Computed values

## one In atom on free-standing monolayer h-BN with a six-atom hole (one ring), where it lands
r²SCAN+rVV10 results
remark: this method missed its lab check
normal distance to the central plane of the 2D layer: 0.03 Å

## one Re atom on free-standing pristine monolayer 1T-ZrS2, at the transition state for passing through
r²SCAN+rVV10 results
normal distance to the central plane of the 2D layer: 0.26 Å
Bader charge of Re: 0.25 e
Re magnetic moment (Hirshfeld): 0.60 μ_B
M_tot: 1 μ_B
shortest Re-S distance: 2.36 Å
shortest Re-Zr distance: 2.51 Å

## Pt single atom on pristine 1H-phase MoS2 monolayer, free-standing, at the first-order saddle point of the penetration path
r²SCAN+rVV10 results
normal distance to the central plane of the 2D layer: 0.23 Å
Bader charge of Pt: -0.08 e
Pt magnetic moment (Hirshfeld): 0.16 μ_B
M_tot: 0 μ_B
shortest Pt-S distance: 2.25 Å
shortest Pt-Mo distance: 2.41 Å

## single Zn atom on free-standing ML 1T-PtS2 with a top-bottom S vacancy pair at the shortest possible separation, at its adsorption site
r²SCAN+rVV10 results
remark: this method missed its lab check
normal distance to the central plane of the 2D layer: 1.36 Å

## one Zn atom on free-standing graphene with a divacancy, where it lands
r²SCAN+rVV10 results
remark: this method missed its lab check
normal distance to the central plane of the 2D layer: 2.62 Å

## one Bi atom on free-standing pristine monolayer InSe, at the transition state for passing through
r²SCAN+rVV10 results
normal distance to the central plane of the 2D layer: 0.64 Å
Bader charge of Bi: 0.07 e
Bi magnetic moment (Hirshfeld): 0.47 μ_B
M_tot: 1 μ_B
shortest Bi-Se distance: 2.69 Å
shortest Bi-In distance: 2.96 Å

## one lead atom on a free-standing, defect-free graphene sheet, at the first-order saddle point of the penetration path
r²SCAN+rVV10 results
normal distance to the central plane of the 2D layer: 0.08 Å
Bader charge of Pb: 1.27 e
Pb magnetic moment (Hirshfeld): 0.17 μ_B
M_tot: 2 μ_B
shortest Pb-C distance: 2.05 Å
ΔE_def(sheet): 14.57 eV

## lone gold adatom on suspended monolayer 1H-MoS2 with one Mo vacancy and its entire first S coordination shell of six atoms also vacant, at its adsorption site
r²SCAN+rVV10 results
remark: this method missed its lab check
normal distance to the central plane of the 2D layer: 0.01 Å

## single copper adatom on suspended monolayer GaS without defects, at the minimum-energy position
r²SCAN+rVV10 results
normal distance to the central plane of the 2D layer: 0.14 Å
Bader charge of Cu: 0.16 e
Cu magnetic moment (Hirshfeld): 0.08 μ_B
M_tot: 1 μ_B
shortest Cu-S distance: 2.25 Å
shortest Cu-Ga distance: 2.37 Å

## one V atom on unsupported monolayer h-BN with a di-vacancy defect, at the first-order saddle point of the penetration path
r²SCAN+rVV10 results
normal distance to the central plane of the 2D layer: 0.20 Å
Bader charge of V: 1.35 e
V magnetic moment (Hirshfeld): 2.30 μ_B
M_tot: 3 μ_B
shortest V-N distance: 1.86 Å
shortest V-B distance: 2.08 Å

## single tungsten adatom on suspended monolayer PtS2 (1T polytype) without defects, at the first-order saddle point of the penetration path
r²SCAN+rVV10 results
normal distance to the central plane of the 2D layer: 0.06 Å
Bader charge of W: 1.62 e
W magnetic moment (Hirshfeld): 0.00 μ_B
M_tot: 0 μ_B
shortest W-S distance: 2.25 Å
shortest W-Pt distance: 2.43 Å

## single Mo atom on free-standing ML 1T-PtSe2 with a top-bottom Se vacancy pair at the shortest possible separation, at its adsorption site
r²SCAN+rVV10 results
remark: this method missed its lab check
normal distance to the central plane of the 2D layer: 1.25 Å

## single Ag atom on freestanding monolayer 1H-WS2 with a V_W defect, at the first-order saddle point of the penetration path
r²SCAN+rVV10 results
normal distance to the central plane of the 2D layer: 0.00 Å
Bader charge of Ag: 0.44 e
Ag magnetic moment (Hirshfeld): 0.06 μ_B
M_tot: 1 μ_B
shortest Ag-S distance: 2.56 Å
shortest Ag-W distance: 3.08 Å

## single Zr adatom on a free-standing pristine hexagonal SiO2 bilayer, at its adsorption site
r²SCAN+rVV10 results
remark: this method missed its lab check
normal distance to the central plane of the 2D layer: 2.44 Å

## Cu single atom on pristine 1H-phase NbS2 monolayer, free-standing, at its adsorption site
rev-vdW-DF2 results
remark: the same calculation in r2SCAN+rVV10 missed its lab check
normal distance to the central plane of the 2D layer: 2.66 Å

## Zr single atom on pristine 1H-phase WS2 monolayer, free-standing, at the first-order saddle point of the penetration path
r²SCAN+rVV10 results
normal distance to the central plane of the 2D layer: 0.79 Å
Bader charge of Zr: 1.60 e
Zr magnetic moment (Hirshfeld): 0.10 μ_B
M_tot: 0 μ_B
shortest Zr-S distance: 2.34 Å
shortest Zr-W distance: 2.55 Å

## one Ir atom on free-standing monolayer 1H-MoS2 with two S vacancies, one in each face and as close as they can be, at 6% biaxial tension, where it lands
r²SCAN+rVV10 results
remark: this method missed its lab check
normal distance to the central plane of the 2D layer: 0.58 Å

## one Cd atom on free-standing graphene with a single C vacancy whose 3 rim atoms are replaced by N, at the transition state for passing through
r²SCAN+rVV10 results
normal distance to the central plane of the 2D layer: 0.05 Å
Bader charge of Cd: 1.17 e
Cd magnetic moment (Hirshfeld): 0.00 μ_B
M_tot: 0 μ_B
shortest Cd-N distance: 1.91 Å
ΔE_def(sheet): 3.67 eV

## one Ru atom on free-standing monolayer 1H-MoS2 with a 21.8° tilt boundary of pentagons and heptagons, with Mo-Mo bonds, at the transition state for passing through
r²SCAN+rVV10 results
normal distance to the central plane of the 2D layer: 0.07 Å
Bader charge of Ru: 0.16 e
shortest Ru-Mo distance: 2.30 Å
shortest Ru-S distance: 2.31 Å
ΔE_def(sheet): 3.12 eV

## one manganese atom on an unsupported 1H-TaS2 monolayer with a pair of sulfur vacancies stacked directly above one another in the two faces, at the first-order saddle point of the penetration path
rev-vdW-DF2 results
normal distance to the central plane of the 2D layer: 0.19 Å
Bader charge of Mn: 0.21 e
Mn magnetic moment (Hirshfeld): 2.03 μ_B
M_tot: 2.28 μ_B
shortest Mn-Ta distance: 2.39 Å
shortest Mn-S distance: 2.41 Å

## single Hf adatom on a free-standing pristine hexagonal SiO2 bilayer, at its adsorption site
r²SCAN+rVV10 results
remark: this method missed its lab check
normal distance to the central plane of the 2D layer: 2.71 Å

## lone yttrium adatom on suspended monolayer 1H-MoS2 with one Mo vacancy and its entire first S coordination shell of six atoms also vacant, at its adsorption site
r²SCAN+rVV10 results
remark: this method missed its lab check
normal distance to the central plane of the 2D layer: 1.16 Å

## lone calcium adatom on suspended monolayer 1H-MoS2 with one Mo vacancy and its entire first S coordination shell of six atoms also vacant, at its adsorption site
r²SCAN+rVV10 results
remark: this method missed its lab check
normal distance to the central plane of the 2D layer: 1.46 Å

## one Ti atom on free-standing pristine monolayer 1T-PtSe2, at its deepest site
r²SCAN+rVV10 results
normal distance to the central plane of the 2D layer: 0.38 Å
Bader charge of Ti: 1.71 e
Ti magnetic moment (Hirshfeld): 0.00 μ_B
M_tot: 0 μ_B
shortest Ti-Pt distance: 2.40 Å
shortest Ti-Se distance: 2.44 Å

## one cobalt atom on an unsupported 1H-NbS2 monolayer with a pair of sulfur vacancies stacked directly above one another in the two faces, at its adsorption site
rev-vdW-DF2 results
remark: the same calculation in r2SCAN+rVV10 missed its lab check
normal distance to the central plane of the 2D layer: 1.05 Å

## one Sc atom on free-standing monolayer 1H-MoSe2 with one Mo vacancy, where it lands
r²SCAN+rVV10 results
remark: this method missed its lab check
normal distance to the central plane of the 2D layer: 0.00 Å

## single Mo atom on free-standing ML 1T-ZrS2 with a top-bottom S vacancy pair at the shortest possible separation, at its adsorption site
r²SCAN+rVV10 results
remark: this method missed its lab check
normal distance to the central plane of the 2D layer: 1.61 Å

## single Ni atom on freestanding monolayer 1H-TaS2 with a V_Ta defect, at its adsorption site
rev-vdW-DF2 results
remark: the same calculation in r2SCAN+rVV10 missed its lab check
normal distance to the central plane of the 2D layer: 0.24 Å

## one Al atom on free-standing pristine hexagonal bilayer SiO2, at the transition state for passing through
r²SCAN+rVV10 results
normal distance to the central plane of the 2D layer: 1.30 Å
Bader charge of Al: 0.21 e
Al magnetic moment (Hirshfeld): 0.62 μ_B
M_tot: 1 μ_B
shortest Al-O distance: 2.70 Å
shortest Al-Si distance: 3.05 Å

## one Mo adatom on free-standing monolayer 1H-MoS2 with three vacant S columns around one ring, at the first-order saddle point of the penetration path
r²SCAN+rVV10 results
normal distance to the central plane of the 2D layer: 0.08 Å
Bader charge of Mo: 0.34 e
Mo magnetic moment (Hirshfeld): 0.00 μ_B
M_tot: 0 μ_B
d_min(Mo-Mo): 2.31 Å
ΔE_def(sheet): 1.87 eV

## one Sb adatom on free-standing monolayer h-BN with a tetravacancy (one N and its three neighbours removed) whose 6 rim atoms each hold one H, at its adsorption site
r²SCAN+rVV10 results
remark: this method missed its lab check
normal distance to the central plane of the 2D layer: 3.36 Å

## one Pb atom on free-standing monolayer 1H-MoSe2 with a vacancy of one Mo and all its six Se neighbours, where it lands
r²SCAN+rVV10 results
remark: this method missed its lab check
normal distance to the central plane of the 2D layer: 0.00 Å